Within PBE0-D3(BJ)/SMD//B3LYP-D4, the Si-O bond-breaking step in the wet etch of Si(CH$_3$)$_3$-OSiH$_3$ (cluster model of an organosilicate low-k dielectric) by aqueous OH⁻ with N(CH$_3$)$_4$⁺ (microsolvated by 3 additional H2O, c(preassociated etchant) = 1 mol/L, associative path) (remark: this method missed its lab check; the change with temperature is unreliable) is found to have a log10(k$_{Eyring}$/s⁻¹) per bond at 80 °C with 1 mol/L pre-associated etchant of 0.3. the aqueous oxidation of the Ge-Ge bond of Ge(GeH3)(SiH3)(OH)-GeH3 (a cluster model of SiGe) by peracetic acid (3 further explicit waters, etchant at 1 mol/L, one-step oxidation) was studied in PBE0-D3(BJ)/SMD//B3LYP-D4 (remark: this method missed its lab check; the change with temperature is unreliable; B3LYP-D4 and ωB97M-V disagree, so the saddle may be misplaced; ωB97M-V's barriers for Ge and SiGe are far above those from measured etch rates), where its log₁₀(k$_{TST}$/s⁻¹) per bond (80 °C, [etchant] = 1 M) equals -5.6. the aqueous hydrolysis of the Si-N bond of Si(OH)$_3$-NH$_2$ (Si3N4 cluster model) assisted by ethylenediamine (EDA) (1 M etchant, 3 more waters treated explicitly, associative channel) was studied in ωB97M-V/C-PCM//B3LYP-D4 (remark: this method missed its lab check; the change with temperature is unreliable; ωB97M-V's Si-N barriers are far below those from measured etch rates), where its log₁₀(k$_{TST}$/s⁻¹) per bond (80 °C, [etchant] = 1 M) equals 5.1. aqueous-phase Ge–H bond breaking by the HF$_2$⁻ ion in GeH(GeH$_3$)$_2$-H (a molecular model of germanium) (6 extra explicit H2O, [etchant] = 1 M, direct route, no adduct) was studied in PBE0-D3(BJ)/SMD//B3LYP-D4 (remark: this method missed its lab check; the change with temperature is unreliable; ωB97M-V's barriers for Ge and SiGe are far above those from measured etch rates), where its log₁₀(k$_{TST}$/s⁻¹) per bond (80 °C, [etchant] = 1 M) equals -8.0. the aqueous cleavage of the Si-Si bond of Si(OH)-Si under the dimer of a nine-atom cage cut from Si(100) and capped with H (a cluster model of silicon) by F⁻ (1 M etchant, 3 more waters treated explicitly, associative channel) was studied in ωB97M-V/C-PCM//B3LYP-D4 (remark: this method missed its lab check; the change with temperature is unreliable), where its log₁₀(k$_{TST}$/s⁻¹) per bond (80 °C, [etchant] = 1 M) equals 5.0. Within LC-ωPBE-D3(BJ)/SMD//B3LYP-D4, the aqueous cleavage of the Si-O bond of Si(OH)2-O in the ring Si(OH)2O(Si(OH)2O)3 (a cluster model of SiO2) by water (helped by H3PO4) (1 M etchant, 3 more waters treated explicitly, associative channel) (remark: this method missed its lab check; the change with temperature is unreliable) is found to have a log₁₀(k$_{TST}$/s⁻¹) per bond (80 °C, [etchant] = 1 M) of 1.5 and a log₁₀(k$_{TST}$/s⁻¹) per bond (160 °C, [etchant] = 1 M) of 2.0. Within ωB97M-V/C-PCM//B3LYP-D4, the Si–O bond-breaking reaction of the SiO$_2$ model cluster Si(OSiH$_3$)$_2$(OH)-OSiH$_3$ with AcOH in water (1 M etchant, 3 more waters treated explicitly, associative channel) (remark: this method missed its lab check; the change with temperature is unreliable) is found to have a log₁₀(k$_{TST}$/s⁻¹) per bond (80 °C, [etchant] = 1 M) of -2.2. Within LC-ωPBE-D3(BJ)/SMD//B3LYP-D4, the aqueous cleavage of the Si-O bond of Si(OH)-O at a corner of the prism Si6O9, on the edge between its two triangles, whose other corners bear H (a cluster model of SiO2) by HF with H3O⁺ (microsolvated by 3 additional H2O, c(preassociated etchant) = 1 mol/L, associative path) (remark: this method missed its lab check; the change with temperature is unreliable) is found to have a log10(k$_{Eyring}$/s⁻¹) per bond at 80 °C with 1 mol/L pre-associated etchant of 0.7.